Simulation summary

1. ordered Ge0.25Sn0.75S1.75Te0.25 (space group P3m1): optB88-vdW density of electronic states g(E) within roughly 0.4 eV on either side of the Fermi level 0.182 states/eV per atom
2. Ni5 O3 S5 (space group Cm): MS1 density of electronic states g(E) within roughly 0.4 eV on either side of the Fermi level 0.509 states/eV per atom
3. Fe5B2Si (space group I4/mcm), +0.8% uniaxial strain along [100]: GGA-PBEsol density of electronic states g(E) within roughly 0.4 eV on either side of the Fermi level 0.924 states/eV per atom, near-EF spin polarization -40.99 %, largest single-site spin moment (m_max) 1.863 Bohr magnetons, energy relative to the unstrained structure 0.501 meV/atom, uniaxial stress (tension positive) 1.946 GPa
4. Mg3HfIr8 (space group P3m1), on the lattice of Mg3HfCo8: r²SCAN density of electronic states g(E) within roughly 0.4 eV on either side of the Fermi level 0.405 states/eV per atom
5. AgCuHgGeSe4 (space group Ama2): HSE density of electronic states g(E) within roughly 0.4 eV on either side of the Fermi level 0.268 states/eV per atom
6. TiNb3S4Se4 (space group P3m1), at 3 GPa: HSE06+D3(BJ) density of electronic states g(E) within roughly 0.4 eV on either side of the Fermi level 0.197 states/eV per atom, near-EF spin polarization -46.06 %, largest single-site spin moment (m_max) 0.546 Bohr magnetons
7. O9 Sr3 Ta2 Ti1 (space group P-3m1): r²SCAN density of electronic states g(E) within roughly 0.4 eV on either side of the Fermi level 0.230 states/eV per atom, polycrystalline shear modulus in the Voigt-Reuss-Hill approximation 100.4 GPa, aggregate Young's modulus Y (VRH) 255.7 GPa, C11 314.7 GPa, C12 115.4 GPa, C13 133.9 GPa
8. Mo1 Nb1 S8 W2 (space group Pmm2): HSE06+D3(BJ) density of electronic states g(E) within roughly 0.4 eV on either side of the Fermi level 0.184 states/eV per atom
9. Ru2Ir9Co (space group P4/mmm), +1% biaxial strain in the (100) plane: optPBE-vdW density of electronic states g(E) within roughly 0.4 eV on either side of the Fermi level 1.025 states/eV per atom, near-EF spin polarization -0.94 %
10. As2 Ni4 P2 Pd1 Rh3 (space group P1): HSE density of electronic states g(E) within roughly 0.4 eV on either side of the Fermi level 0.254 states/eV per atom
11. ordered Hf0.5Ti0.5CoB3 (space group C2/m), P = 5 GPa: GGA-PBEsol density of electronic states g(E) within roughly 0.4 eV on either side of the Fermi level 0.267 states/eV per atom
12. Al2 Co1 Cu6 Ru3 (space group Cm), +3% uniaxial deformation along [010]: GGA-PBEsol density of electronic states g(E) within roughly 0.4 eV on either side of the Fermi level 0.717 states/eV per atom, near-EF spin polarization -20.91 %, largest single-site spin moment (m_max) 1.585 Bohr magnetons, energy relative to the unstrained structure 2.794 meV/atom, uniaxial stress (tension positive) 2.695 GPa
13. Ag4 La1 O4 Y3 (space group I4mm): GGA-PBEsol density of electronic states g(E) within roughly 0.4 eV on either side of the Fermi level 0.224 states/eV per atom
14. Cr1 N5 Nb2 Ti2 (space group R3m): r²SCAN density of electronic states g(E) within roughly 0.4 eV on either side of the Fermi level 0.389 states/eV per atom, near-EF spin polarization 1.35 %, largest single-site spin moment (m_max) 2.499 Bohr magnetons, energy difference ΔE with respect to the R-3m arrangement having 29% dissimilar-atom pairs 7.911 meV/atom
15. Al1 P2 Pt10 Ti1 (space group I4/mmm): LAK density of electronic states g(E) within roughly 0.4 eV on either side of the Fermi level 0.410 states/eV per atom
16. Al3 As2 B3 N4 (space group P3m1), -1% (0001) biaxial strain: r2SCAN+rVV10 density of electronic states g(E) within roughly 0.4 eV on either side of the Fermi level 0.093 states/eV per atom, energy relative to the unstrained structure 2.827 meV/atom, mean in-plane normal stress in the tension-positive convention -3.809 GPa